Calculated properties

According to rVV10, Ti substituting for Hf in HfTe3 [P21/m] (1 in 8) has a ΔE_sub of 0.53 eV.
At the DFT-PBEsol level, an In-on-Sb substitution (In_Sb) in Sc4CuC2Sb [P-6m2] (1 of 4 replaced) shows a ΔE_sub of 0.56 eV.
According to hybrid DFT (HSE06), a Sc-on-Nb substitution (Sc_Nb) in Ta2NbMo5 [I4/mmm] (1 of 4 replaced) has a ΔE_sub of 1.58 eV.
According to DFT-PBEsol, a Sb-on-Zn substitution (Sb_Zn) in BaZnSe2 [P4_2/m] (1 of 8 replaced) has a ΔE_sub of 1.87 eV.
According to DFT (r2SCAN), Ni substituting for Ag (site 2 of 3) in Ag5Cu4 [C2/m] (1 in 20) has a ΔE_sub of 0.56 eV.
According to DFT-PBEsol, Cs substituting for Ba in Ba2EuSbO6 [Fm-3m] (1 in 8) has a ΔE_sub of 3.67 eV.
According to hybrid DFT (HSE06), In substituting for Ge (site 1 of 3) in La2Ni3AlGe4 [C222] (1 in 12) has a ΔE_sub of 0.81 eV.
According to DFT (LDA), P substituting for Si (site 2 of 5) in Ge6Si5C [Pm] (1 in 10) (remark: doubtful: it includes the strain energy of another functional's geometry) has a ΔE_sub of 0.08 eV.
According to DFT-PBEsol, a S-on-Cl substitution (S_Cl) (2-fold site) in potassium manganese chloride (KMnCl3) [I4/mcm] (1 of 24 replaced) has a ΔE_sub of 2.10 eV.
According to PET-MAD-S 1.6 (machine-learned potential), a Nb-on-vanadium substitution (Nb_V) in VIr3 [Pm-3m] (1 of 8 replaced) has a ΔE_sub of -0.54 eV.
At the hybrid DFT (HSE06) level, a B-on-O substitution (B_O) in Fe3AuO [Cmcm] (1 of 6 replaced) (remark: doubtful: the cell isn't fully relaxed) shows a ΔE_sub of 3.27 eV.
At the HSE06+D3(BJ) level, a Cl-on-S substitution (Cl_S) (site 3 of 4) in Pt4S4Se3Te [Pm] (1 of 8 replaced) shows a ΔE_sub of 0.96 eV.
At the r2SCAN+SOC level, a Pb-on-Bi substitution (Pb_Bi) in Pd2BiO4 [P-1] (1 of 4 replaced) (remark: doubtful: it includes the strain energy of another functional's geometry) shows a ΔE_sub of -0.07 eV.
According to DFT (LDA), a Hf-on-Ta substitution (Hf_Ta) in Ta3Ir [Pm-3n] (1 of 24 replaced) (remark: doubtful: it includes the strain energy of another functional's geometry) has a ΔE_sub of -0.06 eV.
According to DFT (r2SCAN), Zn substituting for Al (next to 12 Ti) in Ti8Al3 [C2/m] (1 in 9) has a ΔE_sub of 0.59 eV.
According to hybrid DFT (HSE06), a P-on-Se substitution (P_Se) (site 6 of 6) in HfZrPtSe6 [P3m1] (1 of 24 replaced) (remark: doubtful: it includes the strain energy of another functional's geometry) has a ΔE_sub of 1.15 eV.
According to DFT-PBEsol, a Pb-on-Ag substitution (Pb_Ag) (10-fold site) in LaAg9Zn3 [P-1] (1 of 18 replaced) has a ΔE_sub of 0.54 eV.
According to AM05, a Cr-on-Ga substitution (Cr_Ga) in rock-salt gallium nitride (1 of 27 replaced) (remark: doubtful: it includes the strain energy of another functional's geometry) has a ΔE_sub of -0.33 eV.
At the DFT (r2SCAN) level, a Re-on-Ru substitution (Re_Ru) in FeSi-type ruthenium monosilicide (1 of 16 replaced) shows a ΔE_sub of 0.94 eV.
At the DFT-PBEsol level, a Sn-on-Ge substitution (Sn_Ge) (5-fold site) in Y2Cu4AlGe3 [C222] (1 of 9 replaced) shows a ΔE_sub of 0.61 eV.
According to hybrid DFT (HSE06), a Cd-on-In substitution (Cd_In) (2-fold site) in In2SnBi2 [C2/m] (1 of 12 replaced) has a ΔE_sub of 0.10 eV.
At the PET-OMAD-S (machine-learned potential) level, a Li-on-Au substitution (Li_Au) in Hf3Ir2Au3 [P-62m] (1 of 9 replaced) shows a ΔE_sub of 0.51 eV.
According to DFT-PBEsol, Li substituting for Au (next to 12 Au) in NiAu3 [P4/mmm] (1 in 24) has a ΔE_sub of -1.31 eV.
According to MACE-MPA-0 (machine-learned potential), Re substituting for Mo in TiMo2AlC2 [P63/mmc] (1 in 16) has a ΔE_sub of 0.09 eV.